chalcopyrite CuBS2 by r2SCAN -> (s11 + s12) at T = 0 K 5.69 1/TPa, elastic compliance S13 at 0 K -2.93 1/TPa, elastic compliance S33 at 0 K 8.71 1/TPa
rutile-type rhodium dioxide by r2SCAN -> (s11 + s12) at T = 0 K 2.44 1/TPa, elastic compliance S13 at 0 K -0.78 1/TPa, elastic compliance S33 at 0 K 2.37 1/TPa
UFe4Al8 (space group I4/mmm) by r2SCAN -> (s11 + s12) at T = 0 K 3.41 1/TPa, elastic compliance S13 at 0 K -0.45 1/TPa, elastic compliance S33 at 0 K 3.77 1/TPa
GaAlSb2 (space group I-42d) by r2SCAN+rVV10 -> (s11 + s12) at T = 0 K 11.1 1/TPa, elastic compliance S13 at 0 K -5.17 1/TPa, elastic compliance S33 at 0 K 16.3 1/TPa
YB4 (space group P4/mbm) by r2SCAN -> (s11 + s12) at T = 0 K 1.92 1/TPa, elastic compliance S13 at 0 K -0.12 1/TPa, elastic compliance S33 at 0 K 2.27 1/TPa
Nb2AlC MAX phase (space group P63/mmc) by r2SCAN -> (s11 + s12) at T = 0 K 3.02 1/TPa, elastic compliance S13 at 0 K -1.17 1/TPa, elastic compliance S33 at 0 K 4.19 1/TPa
Ca2Zr7O16 (space group R-3) by r2SCAN -> (s11 + s12) at T = 0 K 3.11 1/TPa, elastic compliance S13 at 0 K -1.26 1/TPa, elastic compliance S33 at 0 K 4.37 1/TPa
Bi2Si3O9 (space group P63/m) by r2SCAN -> (s11 + s12) at T = 0 K 7.80 1/TPa, elastic compliance S13 at 0 K -3.05 1/TPa, elastic compliance S33 at 0 K 14.8 1/TPa
D022 TiAl3 (space group I4/mmm) by r2SCAN -> (s11 + s12) at T = 0 K 3.65 1/TPa, elastic compliance S13 at 0 K -0.76 1/TPa, elastic compliance S33 at 0 K 4.62 1/TPa
Ba3V2O3S4 (space group P63) by r2SCAN -> (s11 + s12) at T = 0 K 11.1 1/TPa, elastic compliance S13 at 0 K -3.84 1/TPa, elastic compliance S33 at 0 K 13.9 1/TPa
α-WB (space group I41/amd) by r2SCAN -> (s11 + s12) at T = 0 K 1.59 1/TPa, elastic compliance S13 at 0 K -0.63 1/TPa, elastic compliance S33 at 0 K 2.18 1/TPa
orthorhombic Y2TiO5 (space group Pnma) by r2SCAN -> elastic compliance S11 at 0 K 6.16 1/TPa, elastic compliance S22 at 0 K 5.54 1/TPa, elastic compliance S33 at 0 K 6.14 1/TPa, elastic compliance S12 at 0 K -1.36 1/TPa, elastic compliance S13 at 0 K -1.85 1/TPa, elastic compliance S23 at 0 K -2.22 1/TPa
ditantalum nitride (space group P-31m) by r2SCAN -> (s11 + s12) at T = 0 K 1.98 1/TPa, elastic compliance S13 at 0 K -0.82 1/TPa, elastic compliance S33 at 0 K 2.70 1/TPa
SrCu2O2 (space group I41/amd) by r2SCAN -> (s11 + s12) at T = 0 K 10.6 1/TPa, elastic compliance S13 at 0 K -3.80 1/TPa, elastic compliance S33 at 0 K 7.56 1/TPa
Ir3Si (space group I4/mcm) by r2SCAN -> (s11 + s12) at T = 0 K 2.04 1/TPa, elastic compliance S13 at 0 K -0.89 1/TPa, elastic compliance S33 at 0 K 2.63 1/TPa
spinel Cu2GeO4 (space group I41/amd) by r2SCAN -> (s11 + s12) at T = 0 K 3.22 1/TPa, elastic compliance S13 at 0 K -3.49 1/TPa, elastic compliance S33 at 0 K 22.2 1/TPa